When orthorhombic barium chromium oxide (BaCr$_{2}$O$_{5}$) (space group Pmmn) is calculated with GGA-PBEsol (remark: without LO-TO splitting), the highest phonon wavenumber at q = 0 (without LO–TO splitting) is 878 cm-1. When tetragonal Ta-Ni compound Ta$_{3}$Ni$_{2}$ (space group I4/mmm) is calculated with EAM (force field) (remark: without LO-TO splitting), the highest phonon wavenumber at q = 0 (without LO–TO splitting) is 216 cm-1. When orthorhombic calcium manganese oxide (CaMn$_{2}$O$_{3}$) (space group Cmmm) is calculated with MACE-MPA-0 (machine-learned potential) (remark: without LO-TO splitting), the highest phonon wavenumber at q = 0 (without LO–TO splitting) is 507 cm-1. When tetragonal copper tantalum antimonide (CuTa$_{2}$Sb$_{3}$) (space group P$\bar{4}$m2) is calculated with GGA-PBEsol (remark: without LO-TO splitting), the highest phonon wavenumber at q = 0 (without LO–TO splitting) is 204 cm-1. When monoclinic LiC$_{2}$Se$_{2}$ (space group C2/m) is calculated with GGA-PBEsol (remark: without LO-TO splitting), the highest phonon wavenumber at q = 0 (without LO–TO splitting) is 1430 cm-1. When hexagonal Hf-Pd-Ni-Al compound HfPdNiAl (space group P6$_{3}$mc) is calculated with SevenNet-0 (machine-learned potential) (remark: without LO-TO splitting), the highest phonon wavenumber at q = 0 (without LO–TO splitting) is 299 cm-1. We ran SevenNet-l3i5 (machine-learned potential) on rhombohedral cadmium mercury zinc telluride (CdHg$_{3}$Zn$_{3}$Te$_{7}$) (space group R3m) (remark: without LO-TO splitting) and found that its highest phonon wavenumber at q = 0 (without LO–TO splitting) is 168 cm-1. When triclinic C$_{28}$H$_{30}$O$_{2}$S$_{2}$ (space group P$\bar{1}$) (P = 4 GPa) is calculated with r2SCAN+D3(BJ) (remark: without LO-TO splitting), the highest phonon wavenumber at q = 0 (without LO–TO splitting) is 3240 cm-1. When rhombohedral Ti-Nb-Pt-Al compound TiNb$_{2}$Pt$_{4}$Al (space group R$\bar{3}$m) is calculated with GGA-PBEsol (remark: without LO-TO splitting), the highest phonon wavenumber at q = 0 (without LO–TO splitting) is 438 cm-1. We ran EAM (force field) on tetragonal Ti-Fe-Al compound TiFe$_{2}$Al (space group P4/mmm) (biaxial ε$_{∥}$ = -1.5%, (100) plane) (remark: without LO-TO splitting) and found that its highest phonon wavenumber at q = 0 (without LO–TO splitting) is 267 cm-1. We ran SevenNet-l3i5 (machine-learned potential) on TmCuGe (space group P63mc) (remark: without LO-TO splitting) and found that its highest phonon wavenumber at q = 0 (without LO–TO splitting) is 196 cm-1. We ran GGA-PBEsol on MgZnSe2 (space group P-6m2) (+1% uniaxial strain along [0001]) (remark: without LO-TO splitting) and found that its highest phonon wavenumber at q = 0 (without LO–TO splitting) is 324 cm-1. When monoclinic titanium zirconium molybdenum sulfide (Ti$_{2}$ZrMoS$_{8}$) (space group P2/m) is calculated with r2SCAN+rVV10 (remark: doubtful; without LO-TO splitting), the highest phonon wavenumber at q = 0 (without LO–TO splitting) is 384 cm-1. When Co2NiCu (space group P4mm) is calculated with PET-OMat-S (machine-learned potential) (remark: without LO-TO splitting), the highest phonon wavenumber at q = 0 (without LO–TO splitting) is 272 cm-1. We ran GGA-PBEsol on monoclinic Ag-Cu-Al compound Ag$_{2}$CuAl$_{9}$ (space group C2/m) (remark: without LO-TO splitting) and found that its highest phonon wavenumber at q = 0 (without LO–TO splitting) is 322 cm-1. When tetragonal Ti-Mo-Ga compound Ti$_{4}$MoGa (space group P4/mcc) is calculated with HSE (remark: without LO-TO splitting), the highest phonon wavenumber at q = 0 (without LO–TO splitting) is 300 cm-1. When tetragonal Gd-Cu-Zn-Ag compound Gd$_{6}$Cu$_{2}$ZnAg$_{3}$ (space group I4mm) is calculated with SevenNet-l3i5 (machine-learned potential) (remark: without LO-TO splitting), the highest phonon wavenumber at q = 0 (without LO–TO splitting) is 123 cm-1. We ran GGA-PBEsol on tetragonal barium tantalum sulfide (BaTa$_{4}$S$_{6}$) (space group P4/mmm) (remark: without LO-TO splitting) and found that its highest phonon wavenumber at q = 0 (without LO–TO splitting) is 378 cm-1. When orthorhombic Co-Pd-Ni compound Co$_{3}$Pd$_{4}$Ni (space group Pmm2) is calculated with PET-OMat-S (machine-learned potential) (remark: without LO-TO splitting), the highest phonon wavenumber at q = 0 (without LO–TO splitting) is 231 cm-1. We ran PET-OMAD-S (machine-learned potential) on tetragonal Ca$_{4}$SbS$_{2}$Cl (space group I4/mmm) (remark: without LO-TO splitting) and found that its highest phonon wavenumber at q = 0 (without LO–TO splitting) is 257 cm-1. We ran PET-OMat-S (machine-learned potential) on monoclinic Sr$_{2}$MgGeN (space group P2$_{1}$/m) (remark: without LO-TO splitting) and found that its highest phonon wavenumber at q = 0 (without LO–TO splitting) is 495 cm-1. When TlRhSe2 (space group R-3m) is calculated with PET-OMat-S (machine-learned potential) (remark: without LO-TO splitting), the highest phonon wavenumber at q = 0 (without LO–TO splitting) is 212 cm-1. We ran MACE-MPA-0 (machine-learned potential) on monoclinic V-Mo compound V$_{2}$Mo$_{5}$ (space group C2/m) (remark: without LO-TO splitting) and found that its highest phonon wavenumber at q = 0 (without LO–TO splitting) is 279 cm-1. We ran SevenNet-l3i5+D3(BJ) (machine-learned potential) on trigonal ZrTe$_{2}$O$_{6}$ (space group P$\bar{3}$m1) (remark: without LO-TO splitting) and found that its highest phonon wavenumber at q = 0 (without LO–TO splitting) is 923 cm-1. We ran SevenNet-l3i5 (machine-learned potential) on cubic palladium platinum silicide (PdPt$_{3}$Si$_{8}$) (space group Pm$\bar{3}$m) (remark: without LO-TO splitting) and found that its highest phonon wavenumber at q = 0 (without LO–TO splitting) is 333 cm-1. When cubic Ti-In compound TiIn$_{7}$ (space group Fm$\bar{3}$m) is calculated with GGA-PBEsol (remark: without LO-TO splitting), the highest phonon wavenumber at q = 0 (without LO–TO splitting) is 142 cm-1. We ran GGA-PBEsol on tetragonal PbHg$_{2}$SeTe$_{2}$ (space group I4/mmm) (remark: without LO-TO splitting) and found that its highest phonon wavenumber at q = 0 (without LO–TO splitting) is 112 cm-1. When SnPtNi6 (space group P4/mmm) is calculated with MACE-MPA-0 (machine-learned potential) (remark: without LO-TO splitting), the highest phonon wavenumber at q = 0 (without LO–TO splitting) is 238 cm-1. When tetragonal lanthanum copper nitride (La$_{3}$CuN$_{3}$) (space group P4/mmm) is calculated with MACE-MPA-0 (machine-learned potential) (remark: without LO-TO splitting), the highest phonon wavenumber at q = 0 (without LO–TO splitting) is 485 cm-1. We ran PET-OMat-S (machine-learned potential) on rhombohedral Ni-Ag-Cu compound NiAg$_{2}$Cu$_{4}$ (space group R3m) (remark: without LO-TO splitting) and found that its highest phonon wavenumber at q = 0 (without LO–TO splitting) is 256 cm-1. We ran PET-OMat-S (machine-learned potential) on tetragonal lithium manganese chloride (Li$_{2}$MnCl$_{4}$) (space group I$\bar{4}$) (remark: without LO-TO splitting) and found that its highest phonon wavenumber at q = 0 (without LO–TO splitting) is 339 cm-1. We ran GGA-PBEsol on orthorhombic Ag-Al compound Ag$_{7}$Al (space group Fmmm) (remark: without LO-TO splitting) and found that its highest phonon wavenumber at q = 0 (without LO–TO splitting) is 206 cm-1.